Simulation summary

a mean-field microkinetic model on rev-vdW-DF2 (worse than guessing on published processes) run on Rh-on-Rh(111) thermal ALD (Rh(EtCp)(CO)2 → O2 → CH3OH), doses: 10 Pa for 2 s then 100 Pa for 10 s then 100 Pa for 10 s, with 5 s purges (remark: this model missed its lab check; the model has no sink for the precursor's carbon, so any that stays limits growth; no sign that the precursor is stable; the precursor may go on decomposing, so the real window may end far lower; the film may be impure; by-products leave only because the model's crowding weakens their binding) finished: atomic layer deposition window, upper temperature (scanned 50–400 °C) = 400 °C
a mean-field microkinetic model on r²SCAN+rVV10//rev-vdW-DF2 (worse than guessing on published processes) run on thermal atomic layer deposition of ruthenium on Ru(0001) from bis(methylcyclopentadienyl)ruthenium followed by H2O, doses: 10 Pa for 2 s then 100 Pa for 10 s, with 5 s purges (remark: this model missed its lab check; the model has no sink for the precursor's carbon, so any that stays limits growth; no sign that the precursor is stable) finished: atomic layer deposition window, upper temperature (scanned 50–400 °C) = 400 °C
a mean-field microkinetic model on r²SCAN+rVV10//rev-vdW-DF2 (worse than guessing on published processes) run on thermal ALD of iridium on Ir(111) by successive exposures to Ir(N,N'-dimethylacetamidinate)(CO)2, HI and H2, doses: 10 Pa for 2 s then 100 Pa for 10 s then 100 Pa for 10 s, with 5 s purges, Me-amd: N,N'-dimethylacetamidinate (remark: this model missed its lab check; the model has no sink for the precursor's carbon, so any that stays limits growth; no sign that the precursor is stable; the window has gaps) finished: atomic layer deposition window, upper temperature (scanned 50–400 °C) = 325 °C